Calculations on Ru₂Al₃ intermetallic (#139) with AM05 yield a density of states within about 0.4 eV of the Fermi level of 0.349 states/eV per atom. Calculations on Ca_Ga in B2 GaCo (#221) (Ca doping level: 12.5%) with HSE06 yield a density of states within about 0.4 eV of the Fermi level of 0.189 states/eV per atom. Calculations on neutral V_S (next to 3 In and 1 Sn) in tin indium gold sulfide (Sn₂In₃AuS₈) (#160) (periodic cell with 28 atoms) with HSE06 yield a density of states within about 0.4 eV of the Fermi level of 0.068 states/eV per atom. Calculations on neutral V_Ir (site 3 of 3) in Ir₃Rh intermetallic (#12) (periodic cell with 32 atoms) with PBEsol yield a density of states within about 0.4 eV of the Fermi level of 1.065 states/eV per atom. With HSE06, we obtain for Al_Ga (6-fold site) in LaNiGa₃ intermetallic (#107) (substituted fraction x = 1/15) a density of states within about 0.4 eV of the Fermi level of 0.375 states/eV per atom. Calculations on neutral V_Ag (site 2 of 2) in Ag₂CaTeSe₄ (#74) (periodic cell with 32 atoms) with BEEF-vdW yield a density of states within about 0.4 eV of the Fermi level of 0.504 states/eV per atom. Calculations on a neutral In vacancy (site 1 of 3) in Ca2RhIn8 (P4/mmm) (33-atom cell) with r2SCAN yield a density of states within about 0.4 eV of the Fermi level of 0.406 states/eV per atom. With r2SCAN, we obtain for neutral Si_Ga in tantalum gallium silicide (Ta₅GaSi₂) (#140) (periodic cell with 32 atoms) a density of states within about 0.4 eV of the Fermi level of 0.272 states/eV per atom. With rVV10, we obtain for neutral Pt_Se (site 4 of 6) in PtHf₄Se₆Te₄ (#156) (periodic cell with 45 atoms) a density of states within about 0.4 eV of the Fermi level of 0.220 states/eV per atom. With LDA, we obtain for Mg₉AlPd₄Cu₂ intermetallic (#1) (two dopants in close proximity) a density of states within about 0.4 eV of the Fermi level of 0.331 states/eV per atom. Calculations on Zr_Gd in GdIr₂ intermetallic (#227) (substituted fraction x = 1/8) with PBEsol yield a density of states within about 0.4 eV of the Fermi level of 0.778 states/eV per atom, a spin polarisation near the Fermi level of -2.82 %, a net spin moment of the cell of 49.19 μB and a largest spin moment on one atom of 7.016 μB. With SG4, we obtain for Sb_S (site 7 of 7) in VMo₃S₇Te (#6) (substituted fraction x = 1/14) a density of states within about 0.4 eV of the Fermi level of 0.366 states/eV per atom. With PBEsol, we obtain for a neutral Sc vacancy (16-fold site) in Sc3Ni7P4 (C2/m) (28-atom cell) a density of states within about 0.4 eV of the Fermi level of 0.607 states/eV per atom. With HSE06, we obtain for Pd₄Cu₃Sn₂ intermetallic (#12) a density of states within about 0.4 eV of the Fermi level of 0.241 states/eV per atom. Calculations on neutral V_Mg (site 4 of 7) in Mg₁₄NiSn intermetallic (#38) (periodic cell with 32 atoms) with rVV10 yield a density of states within about 0.4 eV of the Fermi level of 0.411 states/eV per atom. With SOGGA, we obtain for Pb_Ge (site 1 of 3) in rhodium germanide (Rh₅Ge₇) (#107) (substituted fraction x = 1/21) a density of states within about 0.4 eV of the Fermi level of 0.413 states/eV per atom. With r2SCAN, we obtain for Al_Ti (6-fold site) in α-Ti₃C₂Si (substituted fraction x = 1/24) a density of states within about 0.4 eV of the Fermi level of 0.293 states/eV per atom. Calculations on Mo_Ta in TaNb₂W₅ intermetallic (#139) (substituted fraction x = 1/4) with r2SCAN yield a density of states within about 0.4 eV of the Fermi level of 0.471 states/eV per atom. Calculations on P_Se in ordered InTe₀.₅Se₀.₅ (#166) (substituted fraction x = 1/7) with optB88-vdW yield a density of states within about 0.4 eV of the Fermi level of 0.440 states/eV per atom. Calculations on a neutral Ti vacancy (site 1 of 3) in Zr5Ti3N8 (P2/m) (32-atom cell) with r²SCAN+SOC yield a density of states within about 0.4 eV of the Fermi level of 0.311 states/eV per atom. Calculations on D0c AlPt₃ with HSE06 yield a density of states within about 0.4 eV of the Fermi level of 0.390 states/eV per atom. Calculations on MgCo6P4 (P-6m2) with HSE06 yield a density of states within about 0.4 eV of the Fermi level of 0.382 states/eV per atom. Calculations on a neutral Co vacancy in MgCoNi2N (P4/mmm) (30-atom cell) with r2SCAN yield a density of states within about 0.4 eV of the Fermi level of 0.530 states/eV per atom, a spin polarisation near the Fermi level of -18.96 %, a net spin moment of the cell of 9.023 μB and a largest spin moment on one atom of 1.530 μB. With BEEF-vdW, we obtain for lanthanum niobium silicide (LaNbSi₃) (#194) a density of states within about 0.4 eV of the Fermi level of 0.438 states/eV per atom.